First-principles data

| Formula | System | Theory | Remark | Result |
|---|---|---|---|---|
| O-precovered Mo(110) (6.2 O per nm²) with adsorbed MoCl4 | 1.12 nm² of surface per periodic cell | rev-vdW-DF2 | this method missed its lab check on clean surfaces; the layer rearranges into a higher form than its reference, and a lower one may exist; it may split as it lands | adsorption energy (negative if bound) -4.70 eV |
| 2H-WSe2 | Er at the W position | r²SCAN+rVV10 with HSE06 band edges | a charge may not be stable; this method missed its lab check; 4f levels left out | transition level above valence band (-2/-3) 1.37 eV; transition level below conduction band (-2/-3) 0.13 eV |